{"formula": "InAlP2 in space group P-4m2 doped to 6.8×10²⁰ cm⁻³ with Ge on the P sublattice (3.12% of sites)", "case": "ordered alloy, neutral dopants in a periodic supercell, undoped r2SCAN lattice parameters, without SOC", "xc": "r²SCAN", "remark": "not checked against measurements", "calculated band gap E_g of the undoped host [eV]": 1.920, "calculated minimum filled-to-empty band gap E_gap of the doped material across the Brillouin-zone sampling points [eV]": 0.165}
{"formula": "Zn-substituted cubic BN (F-43m) ([Zn] = 2.7×10²¹ cm⁻³, 3.12% of B sites)", "case": "periodic neutral impurities, r2SCAN lattice of the undoped host, spin-orbit coupling neglected", "xc": "HSE06 on r2SCAN geometries", "remark": "not checked against measurements", "calculated band gap E_g of the undoped host [eV]": 5.785}
{"formula": "heavily tin-doped GaAs (F-43m, 1.4×10²¹ dopant atoms/cm³ on 6.25% of the arsenic sites)", "case": "periodic neutral impurities, r2SCAN lattice of the undoped host, spin-orbit coupling neglected", "xc": "TASK on r2SCAN geometries", "remark": "not checked against measurements", "calculated band gap E_g of the undoped host [eV]": 1.537}
{"formula": "crystalline germanium (Fd-3m) with 6.8×10²⁰ cm⁻³ of vanadium impurities occupying 1.56% of the lattice sites", "case": "non-SOC calculation, ordered array of neutral impurities, host at its undoped r2SCAN lattice constants, conduction band edge defined at L", "xc": "HSE06 on r2SCAN geometries", "remark": "not checked against measurements; the band edge that is followed isn't the host's outermost in this method", "calculated band gap E_g of the undoped host [eV]": 0.734}
{"formula": "heavily thallium-doped 3C-SiC (F-43m, doping concentration 1.5×10²¹ cm⁻³, 3.12% Si-site substitution)", "case": "periodic neutral impurities, r2SCAN lattice of the undoped host, spin-orbit coupling neglected", "xc": "r²SCAN", "remark": "not checked against measurements", "calculated band gap E_g of the undoped host [eV]": 1.720}
{"formula": "c-Si (Fd-3m) containing 1.5×10²¹ O atoms per cm³ on lattice sites (3.12 at.%)", "case": "ordered neutral dopants, lattice constants fixed at pristine r2SCAN values, dopant site symmetry mm2, SOC neglected", "xc": "HSE06 on r2SCAN geometries", "remark": "not checked against measurements", "calculated band gap E_g of the undoped host [eV]": 1.142}